* amorphous In-Ga-Zn-O (In:Ga:Zn = 4:2:3), O atom (bonded to 2 In and 1 Zn; 3.05 Å from the defect) at an O vacancy (charge +2; the missing O was bonded to 4 In; nearest metals In at 2.3 Å, In at 2.5 Å, In at 2.6 Å, Zn at 3.2 Å and In at 3.4 Å): r²SCAN (remark: not checked against measurements; a learned potential made the glass; without the cell's charged background, about 0.2 eV higher per unit of positive charge; with the core hole its sign may differ) initial-state O 1s binding energy relative to the average for oxygen in the defect-free film -0.50 eV, initial-state O 1s core-level binding energy shift relative to the same atom in the defect-free structure 0.12 eV
* loss of the cyclo-CCHCHCHCH ligand from Pt(cyclo-CCHCHCHCH)(CH<sub>3</sub>)<sub>3</sub>* to the Pt(111) surface, leaving Pt(CH<sub>3</sub>)<sub>3</sub>*: harmonic transition-state theory on r²SCAN+rVV10//rev-vdW-DF2 (remark: the same calculation in rev-vdW-DF2 missed its lab check on barriers; an adsorbate's ring lies on the surface, and has nearly left its metal; a pose with a barely broken bond is lower; the saddle has no imaginary mode on a rigid slab) log10 of the forward rate constant in s⁻¹ at 200 °C 9.1, log10 of the forward rate constant in s⁻¹ at 300 °C 9.8, log10 of the forward rate constant in s⁻¹ at 400 °C 10.4
* gas-phase dissociation Hf(NMe2)⁺ → Hf + NMe2⁺ (rearranged): ωB97M-V//ωB97X-D3(BJ) (remark: not checked against measurements; an atom's spin-orbit lowering may be too small) D(0 K) 3.73 eV
* reaction SiH3N(CH3)2* → N(CH3)2* + SiH3* on Co/Si-terminated CoSi(100) precovered with 1.9 (EtCp) per nm², in-plane cell area 1.56 nm²: harmonic transition-state theory on r²SCAN+rVV10//rev-vdW-DF2 (remark: the same calculation in rev-vdW-DF2 missed its lab check on clean surfaces' barriers; the energy of spin polarization is rev-vdW-DF2's; only an estimate, as no saddle converged; the slab's lower magnetic state isn't used; may be too fast, as any rise to the separated fragments isn't counted) log10 of the reactive sticking coefficient at 300 °C, neglecting site blocking by the layer -0.3
* MoBr_ad → Mo_ad + Br_ad on MoSi<sub>2</sub>(112) (tetragonal, Si termination, preadsorbed O at 12.1 nm⁻²), in-plane cell area 1.24 nm²: harmonic transition-state theory on RPBE//rev-vdW-DF2 (remark: the surface itself rearranges; the layer rearranges into a higher form than its reference, and a lower one may exist; an adsorbed atom has sunk below the surface; the layer has a lower arrangement that the search missed; may include a further rebuilding of the surface) log10 of the site-normalized backward rate constant in s⁻¹ at unit coverages, 300 °C 3.8
* ZnS (space group P63mc), wurtzite structure, in tension along [0001], other stresses relaxed: r²SCAN lateral strain ε<sub>lat</sub> parallel to [2-1-10] at 13.3% axial extension -1.9 %, lateral strain ε<sub>lat</sub> parallel to [2-1-10] at 15% axial extension -1.7 %
* α-aluminium oxide, Mo interstitial (Mo<sub>i</sub>), charge +1, spin 1/2, about Ci symmetry, nucleus: Al with 6 O at 1.83 to 2.00 Å, 2.85 Å from the atom with the most spin, mean of 2 alike: DD-PBE0 on HSE06 geometries (remark: the sign means little, as η is near 1) ²⁷Al C<sub>Q</sub> -2.38 MHz
* Cl on the Cu site at the (101)[010] symmetric tilt grain boundary in θ-CuAl<sub>2</sub>, areal solute density 1/0.92 nm⁻²: r²SCAN (remark: not checked against measurements; a lower structure of the clean boundary exists; may depend strongly on the coverage) free-surface segregation energy from its most stable form, off the lattice sites beside an empty Cu site, in bulk CuAl2 (negative if bound) (solute left where the cleavage finds it) -3.79 eV
* amorphous Ga-Zn oxide (Ga:Zn = 1:1), O atom (bonded to 1 Ga and 2 Zn; to 2 Ga and 2 Zn without the defect; 3.22 Å from the defect) at an O vacancy holding two H (charge +2; as one H on metal and a hydroxyl; the missing O was bonded to 1 Ga and 2 Zn; nearest metals Ga at 1.7 Å, Zn at 2.1 Å, Zn at 2.1 Å, Zn at 2.9 Å and Zn at 3.8 Å): r²SCAN (remark: such values missed their lab check; a learned potential made the glass) ¹⁷O QCC (C_Q) 4.03 MHz, η (EFG) 0.69
* V_Si near the SiO<sub>2</sub>/Si<sub>0.5</sub>Ge<sub>0.5</sub>(001) interface (Si<sub>0.5</sub>Ge<sub>0.5</sub> pseudomorphic to Si), at a depth of 2.2 Å in the Si<sub>0.5</sub>Ge<sub>0.5</sub> from interface 1, with 2 Ge + 2 Si as nearest neighbors: HSE (remark: one site in one model; this method missed its lab check) defect level above the Si<sub>0.5</sub>Ge<sub>0.5</sub> VBM for a change of charge from -1 to -2 with atoms frozen in the initial-state geometry 0.88 eV, Franck-Condon relaxation energy in charge state -2 after the vertical transition from -1 0.20 eV, defect level above the Si<sub>0.5</sub>Ge<sub>0.5</sub> VBM for a change of charge from -2 to -1 with atoms frozen in the initial-state geometry 0.36 eV, Franck-Condon relaxation energy in charge state -1 after the vertical transition from -2 0.32 eV, mass-weighted atomic displacement on charge capture or emission, ΔQ (-1/-2) 4.6 amu^½ Å
* β-Ga2O3 (space group C2/m), N on O's site next to interstitial Li, charge +1, spin 1/2, on the O site with 3 Ga at a mean 1.87 Å, about C1 symmetry, nucleus: O with 3 Ga at 1.81 to 1.94 Å, 2.94 Å from the atom with the most spin: r²SCAN on HSE06 geometries (remark: in a test radical the isotropic part was over 25% off the all-electron value) isotropic part of the ¹⁷O hyperfine tensor -5.84 MHz, anisotropic ¹⁷O hyperfine coupling constant b (A∥ = a + 2b) -5.09 MHz
* the reaction Hf(NH2)Br3* → Hf(HBr)(NH)Br2* on Hf/N-terminated HfN(100): harmonic transition-state theory on r²SCAN+rVV10//rev-vdW-DF2 (remark: the same calculation in rev-vdW-DF2 missed its lab check on barriers) log10 of the forward rate constant in s⁻¹ at 200 °C -18.8, log10 of the forward rate constant in s⁻¹ at 300 °C -12.9, log10 of the forward rate constant in s⁻¹ at 400 °C -8.8, 300 °C reverse rate constant, log10(k/s⁻¹) 11.0
* one additional O atom incorporated in an amorphous Ti<sub>47</sub>N<sub>33</sub>O<sub>20</sub> matrix, averaged over supercells, no ZPE correction: RPBE on rescaled r²SCAN geometries (remark: not checked against measurements; the glass itself settled at a site, which makes this unsure; a cell of the glass isn't fully settled; a most stable site has a host atom moved to another place, and a lower one may have been missed; a learned potential made the glass) absorption energy per atom at the most stable site relative to triplet-state O<sub>2</sub> gas -4.17 eV
* I-doped ZnSe (F-43m, 6.9×10²⁰ cm⁻³, 3.12% of Se sites substituted), without spin-orbit coupling, periodic arrangement of neutral dopant atoms, undoped bulk r2SCAN cell dimensions: r²SCAN (remark: the same calculation in HSE06 missed its lab check; the sampled k-points may miss some valleys) absorption-edge blueshift for the pristine host with as many added electrons and a uniform compensating background 1.274 eV, electron optical mass in the jellium-doped pure host at equal carrier density 0.390 m₀, Drude plasma frequency of the pristine host with the same electron concentration and a uniform compensating background 1.56 eV
* hydroxylated m-ZrO<sub>2</sub>(001) with 7.5 bridging OH/nm², band of the bend of OH bonded to two Zr (the 3rd highest in wavenumber of 3 such; 2 modes per cell) at the reacting site before the step O-H* + HfCl4 → O-HfCl3* + HCl, in-plane cell area of 1.1 nm²: rev-vdW-DF2 (remark: not checked against measurements; less sure, as it couples to atoms that were held) infrared intensity I<sub>⊥</sub> (per cell, field perpendicular to the surface plane) 45 km/mol
* indium gallium oxide (amorphous, 3 In per 1 Ga), O atom (bonded to 3 In at 2.04 to 2.09 Å), pristine, quenched model 6: r²SCAN (remark: such values missed their lab check; a learned potential made the glass) ¹⁷O QCC (C_Q) 4.33 MHz, η (EFG) 0.31
* RuO<sub>2</sub> (ruthenium oxide) (space group P4<sub>2</sub>/mnm, tetragonal), one Ar atom captured by the O monovacancy, Ar surrounded by 3 Ru and 9 O, including the cost of creating the vacancy, relative to gas-phase Ar and pure elemental O: RPBE on rescaled r²SCAN geometries (remark: not checked against measurements; run without spin, though r2SCAN would give the crystal moments) E<sub>sol</sub> (no ZPE) 6.92 eV, energy of dissolution (r2SCAN ZPVE included) 6.97 eV
* β-Si<sub>3</sub>N<sub>4</sub>(0001) functionalized with NH<sub>2</sub> at 6.0/nm² and NH at 6.0/nm², band of the antisymmetric C-H stretch of CH3 bonded to N (the lower in wavenumber of 2 such; 4 modes per cell) at the reacting site before the step N-Hf(NH2)(NMe2)2* + NH3 → N-Hf(NH2)2(NMe2)* + HNMe2 (earlier: Hf(NMe2)4 binds at N-H and loses NMe2 as HNMe2, then NH3 replaces the grafted group's NMe2 with NH2, releasing HNMe2), in-plane cell area of 1.5 nm²: GGA-PBEsol (remark: not checked against measurements) infrared intensity I<sub>⊥</sub> (per cell, field perpendicular to the surface plane) 100 km/mol
* zinc-blende AlAs (space group F-43m), Al on As's site, net spin 1 μB at charge -1 and 0 μB at charge -2: r²SCAN (remark: from an extrapolated curve; such barriers missed their lab check, and real ones can be far lower) classical barrier for hole capture at charge state -2 (configuration-coordinate diagram) 1.43 eV
* the reaction Ta(CH3)3Cl2* → Ta(CH3)2Cl2* + CH3* on Si-terminated TaSi2(10-12) precovered with 3.9 N(CH3)2 per nm², 1.53 nm² cell: harmonic transition-state theory on rev-vdW-DF2 (remark: this method missed its lab check on clean surfaces' barriers; the layer rearranges into a higher form than its reference, and a lower one may exist; getting through the layer probably has a higher barrier; may be too fast, as any rise to the separated fragments isn't counted) log10 of the forward rate constant in s⁻¹ at 200 °C -15.5, log10 of the forward rate constant in s⁻¹ at 300 °C -11.4, log10 of the forward rate constant in s⁻¹ at 400 °C -8.6, log10 of the reactive sticking coefficient at 300 °C, neglecting site blocking by the layer -24.9
* amorphous In-Zn oxide (In:Zn = 1:3), O atom (bonded to 4 Zn; 3.87 Å from the defect) at interstitial H (charge +1; as a hydroxyl; nearest metals Zn at 2.4 Å, Zn at 2.4 Å, Zn at 2.6 Å, In at 2.6 Å and In at 2.9 Å): r²SCAN (remark: such values missed their lab check; a learned potential made the glass; the sign means little, as η is near 1) ¹⁷O QCC (C_Q) 2.59 MHz, η (EFG) 0.98
* FeAl (iron monoaluminide) (space group Pm-3m, cubic), cleavage along the (111) plane, split across an interplanar gap of 0.82 Å, exposing iron on one face and aluminum on the opposite face: RPBE on rescaled r²SCAN geometries (remark: not checked against measurements) relaxed work of separation W<sub>sep</sub> in the 1×1 surface cell (both surfaces combined) 5.55 J/m2, sum of the unrelaxed surface energies of the two cleavage faces (γ<sub>1</sub> + γ<sub>2</sub>) 5.75 J/m2, σ<sub>max</sub> of the rigid traction–separation curve (estimated at the r²SCAN peak position) 32.9 GPa
* α-quartz GeO2 (space group P3121), Pd migration by the interstitial mechanism, path: the lowest for long-range travel along one line, charge 0: HSE (remark: not checked against measurements) migration barrier 0.35 eV
* NbSi<sub>2</sub> (niobium disilicide) (space group P6<sub>2</sub>22, hexagonal), K diffusion by exchange with a vacancy, occupying the Si lattice site, associated with a missing Si atom: optB86b-vdW on r²SCAN geometries (remark: not checked against measurements) impurity–vacancy binding energy (positive if attractive) 1.92 eV
* gaseous SnMe3(NiPr2), name: (diisopropylamido)trimethyltin: G0W0@ωB97X-D3(BJ)//ωB97X-D3(BJ) (remark: not checked against measurements) binding energy of the occupied level numbered 20 from the HOMO, degenerate sets counted once 24.7 eV, binding energy of the occupied level numbered 21 from the HOMO, degenerate sets counted once 27.0 eV
* the aqueous cleavage of the Sn-O bond of Sn(OH)3-OSn(OH)3 (a cluster model of SnO2) by acid hydrolysis with H3O⁺, 6 further explicit waters, etchant at 1 mol/L, hydrolysis: ωB97M-V/C-PCM//B3LYP-D4 (remark: this method missed its lab check; the change with temperature is unreliable; the metal has fewer neighbors than in many solids, so may react far more easily than its film; the metal may hold too few waters; ωB97M-V's barriers on metals are below measured ones; forms with a further bridge, which can be much lower, were left out) log10 of the per-bond transition state theory rate in s⁻¹ at 80 °C in 1 M etchant 1.6, log10 of the per-bond transition state theory rate in s⁻¹ at 160 °C in 1 M etchant 3.6
* thermal ALD of Ni2Al3 on Al-terminated Ni2Al3(10-11) from Ni(dmap)2, then Al(CH3)3, then H2, doses: 10 Pa for 2 s then 100 Pa for 10 s then 100 Pa for 10 s, with 5 s purges, dmap: 1-dimethylamino-2-propoxide: a mean-field microkinetic model on optB88-vdW//rev-vdW-DF2 (worse than guessing on published processes) (remark: this model missed its lab check; growth from the precursor alone may be false; the precursor already loosens a ligand as it lands; the model has no sink for the precursor's carbon, so any that stays limits growth; saturation is unsure, as dense layers rebuild the surface; self-limited growth, off the film's composition, with solid C favoured; the amount may depend on the film's assumed reach) net areal density of Al atoms added per cycle at 300 °C 7.5 atoms/nm², net areal density of Ni atoms added per cycle at 300 °C 7.4 atoms/nm²
* pristine Mo(110) slab, loss peak (mostly the antisymmetric deformation of CH3 bonded to three Mo) in the infrared difference spectrum (after less before, reacting groups only, field normal to the surface, 20 cm-1 line width) of the step Me* → CH2* + H* (earlier: Me is adsorbed alone), in-plane cell area of 1.1 nm²: r²SCAN+rVV10 (remark: such values missed their lab check in r2SCAN+rVV10; the product may have lower forms) harmonic frequency 1296 1/cm
* zinc-blende GaAs (space group F-43m), Ga on As's site next to O on As's site, charge 0, spin 1/2, about C1 symmetry, nucleus: Ga with 4 Ga at 2.37 to 2.50 Å, part of the defect and with the most spin: PBEsol on HSE06 geometries site spin magnetisation (Voronoi-cell integration) 0.197 electrons
* ZrSi2 (space group Cmcm), randomly placed Si atoms on Zr sites, 5.9 per 100 lattice sites, or 18% of the Zr sites: GGA-PBEsol (remark: many defects may have changed form on relaxing; not fully relaxed) theoretical density 4.62 g/cc, relative volume difference from the pristine crystal with the same number of sites (uncertain by 0.5 percentage points or more) 0.2 %
* hydroxylated α-cristobalite SiO<sub>2</sub>(101) (single silanols, 4.9 OH/nm²), reaction O-B(OMe)2* + H2O → O-B(OH)(OMe)* + MeOH (co-reactant's ligand exchange; following O-H* + B(OMe)3 → O-B(OMe)2* + MeOH; the grafted B is bonded to one O of the surface), in-plane supercell area of 1.63 nm²: transition-state theory on HSE06-D3(BJ)//r²SCAN+rVV10 (remark: r2SCAN+rVV10 missed its lab check on barriers; a higher saddle may lie on the way; the products lie above the transition state) log10 of the gas-surface reaction rate per available site (s⁻¹) at a reactant partial pressure of 1 Torr and 100 °C -0.5, log10 of the gas-surface reaction rate per available site (s⁻¹) at a reactant partial pressure of 1 Torr and 200 °C -0.3, log10 of the gas-surface reaction rate per available site (s⁻¹) at a reactant partial pressure of 1 Torr and 300 °C -0.1, log10 of the gas-surface reaction rate per available site (s⁻¹) at a reactant partial pressure of 1 Torr and 400 °C 0.0, log_10 k(100 °C) for barrier crossing by the adsorbed reactant (k in s⁻¹) 1.3, log_10 k(200 °C) for barrier crossing by the adsorbed reactant (k in s⁻¹) 3.4
* hydrogenated amorphous SiC with 42 atomic percent hydrogen (simulated as Si<sub>40</sub>C<sub>44</sub>H<sub>60</sub>), reaction Si-H + H2S → Si-SH + H2 of one molecule with one Si-H bond, at one Si–H bond of length 1.49 Å chosen for a low saddle-point energy, with nearest neighbours 1 H and 3 C for the attacked atom and 1 Si for the leaving atom: r²SCAN+rVV10 (remark: this method missed its lab check on reaction energies; the glass is a bond-switching model) reaction energy ΔE (from the isolated molecule and bare glass, byproduct released as gas, negative if favorable) -0.39 eV